formula & space group & case & method & remark & result \\
\hline
Hg$_3$SSe$_2$ & P3m1 & ε_[11$\bar{2}$0] = -2.4%, uniaxial & r²SCAN & without LO-TO splitting & maximum zone-center phonon frequency (no LO-TO splitting) 268 cm^-1 \\
SrPbFeNbO$_6$ & F$\bar{4}$3m & - & PBEsol+DMFT & not the ground state & largest paramagnetic-state d-shell local moment at long times 4.671 μB; highest instantaneous on-site magnetic moment of the d electrons 4.702 μB \\
gamma-TaNO & - & under biaxial strain of +1.2% in the (100) plane & r²SCAN & - & static dielectric constant ε$_0$ 37.9 \\
Sr$_2$ZnO$_3$ & Pnma & - & GGA-PBEsol & - & hole effective mass (harmonic mean over directions) 1.109 mₑ; Hill-averaged shear modulus G$_H$ 52.11 GPa; E$_{VRH}$ 132.3 GPa; ν$_{VRH}$ 0.270; v$_L$ (polycrystal) 5.439 km s⁻¹ \\
Ba2ZrS2Te2 & I4/mmm & - & SevenNet-l3i5 (machine-learned potential) & - & elastic stiffness constant C$_{44}$ 8.79 GPa; ν$_{VRH}$ 0.322; v$_L$ (polycrystal) 3.559 km s⁻¹; polycrystalline transverse sound velocity 1.823 km s⁻¹; elastic Debye temperature θ$_D$ 191.8 K \\
Hf$_6$PtAl$_2$ & P$\bar{6}$2m & pressure: 8 GPa & LAK & - & volume per atom 19.6 A^3/atom \\
LuScIn$_4$S$_8$ & C2/m & (010) plane strained biaxially by -3%, remaining dimensions unchanged & PET-OMAD-S (machine-learned potential) & - & lowest zone-center optical phonon frequency (negative if imaginary) 29.18 cm^-1 \\
Cu$_2$SnCl$_6$ & R3 & under biaxial strain of +1.5% in the (0001) plane & rVV10 & - & volume per atom 24.1 A^3/atom \\